{"formula": "plumboselite (Pb3O2(SeO3))", "xc": "r2SCAN+rVV10", "energy above competing phases [meV/atom]": -19}
{"formula": "CsLiHg2Br6", "sg": "P1", "xc": "r2SCAN+rVV10", "energy above competing phases [meV/atom]": 18}
{"formula": "silver difluoride", "sg": "#64", "xc": "r2SCAN+rVV10", "energy above competing phases [meV/atom]": -67}
{"formula": "NpOsPt", "sg": "#8", "xc": "DFT (PBE)", "energy above competing phases [meV/atom]": 42, "states at Fermi level [per eV per atom]": 2.29}